ZnGaInO$_{4}$ [#10], (W$_\text{In}$ + Va$_\text{Ga}$) complex, with an ordered cation distribution, In sublattice site surrounded by 6 O at 2.19 Å on average, net spin moment 0 μB when the charge is 0 and 1 μB when it is -1, in a metastable geometry when it is 0 by HSE06 + one-dimensional multiphonon theory (remark: the same atoms are lower as another defect; such values missed their lab check badly, and real capture can be far faster) → direct multiphonon capture cross-section at 300 K (electron capture at charge 0) 3e-18 cm², direct multiphonon capture cross-section at 150 K (electron capture at charge 0) 6.9e-21 cm², direct multiphonon capture cross-section at 450 K (electron capture at charge 0) 2.8e-17 cm², direct multiphonon capture coefficient at 300 K (electron capture at charge 0) 7e-11 cm³/s, activation energy of the capture cross-section near 300 K (electron capture at charge 0) 0.17 eV
monoclinic HfO$_{2}$, (N$_\text{O}$ + N$_\text{O}$) complex, first O site 3-coordinate by Hf, mean 2.08 Å, second O site 3-coordinate by Hf, mean 2.08 Å, spin-only moments 1 μB (charge +1) and 0 μB (charge 0) by HISS + one-dimensional multiphonon theory with HSE06 coupling (remark: it has rearranged away from the named sites; one charge is never the lowest (negative U); the host also self-traps holes; from an extrapolated curve; depends on where the coupling is taken; such values missed their lab check badly, and real capture can be far faster) → direct multiphonon capture cross-section at 300 K (hole capture at charge 0) 2.8e-22 cm²
monoclinic ZrO$_{2}$, Ni$_\text{Zr}$ defect, spin magnetic moments of 1 and 2 μB in charge states -1 and -2, respectively by HISS + one-dimensional multiphonon theory with HSE06 coupling (remark: the host also self-traps holes; near or past the s-wave limit, so it only shows fast capture; depends on where the coupling is taken; such values missed their lab check badly, and real capture can be far faster) → direct multiphonon capture cross-section at 300 K (hole capture at charge -2) 1.3e-14 cm²
wurtzite GaN [P63mc], P on N's site next to a vacancy of Ga, net spin 0 μB at charge -1 and 1 μB at charge -2 by DD-r2SCAN + one-dimensional multiphonon theory with HSE06 coupling (remark: the same atoms are lower as another defect; a lower electronic state was found; such values missed their lab check badly, and real capture can be far faster) → direct multiphonon capture cross-section at 300 K (electron capture at charge -1) 2.3e-18 cm²
β-Ga2O3 [C2/m], Pb on Ga's site, on the Ga site with 6 O neighbours at a mean 2.00 Å, net spin 1 μB at charge 0 and 0 μB at charge -1 by DD-r2SCAN + one-dimensional multiphonon theory with HSE06 coupling (remark: one charge is never the lowest (negative U); such values missed their lab check badly, and real capture can be far faster) → direct multiphonon capture cross-section at 300 K (electron capture at charge 0) 7.7e-14 cm²
cubic Y$_{2}$O$_{3}$ [#206], Ni$_\text{Y}$ defect, Y sublattice position coordinated by 6 O atoms, mean separation 2.28 Å, total spin magnetization 2 μB (charge state -1), 1 μB (charge state -2), metastable state of the -1 defect by HISS + one-dimensional multiphonon theory with HSE06 coupling (remark: one vibration describes it poorly; such values missed their lab check badly, and real capture can be far faster) → direct multiphonon capture cross-section at 300 K (electron capture at charge -1) 1.9e-17 cm²
rutile TiO$_{2}$ [#136], Hg$_\text{Ti}$ defect, spin magnetic moments of 0 and 1 μB in charge states +2 and +1, respectively by r2SCAN + one-dimensional multiphonon theory with HSE06 coupling (remark: one charge is never the lowest (negative U); depends on the cell's size; other routes probably dominate; such values missed their lab check badly, and real capture can be far faster) → direct multiphonon capture cross-section at 300 K (electron capture at charge +2) 1.2e-17 cm²
cubic GaAs, (Va$_\text{As}$ + H$_\text{i}$) complex, spin magnetic moments of 1 and 0 μB in charge states -1 and -2, respectively by r2SCAN + one-dimensional multiphonon theory with HSE06 coupling (remark: one charge is never the lowest (negative U); the same atoms are lower as another defect; one vibration describes it poorly; such values missed their lab check badly, and real capture can be far faster) → direct multiphonon capture cross-section at 300 K (electron capture at charge -1) 2.3e-19 cm²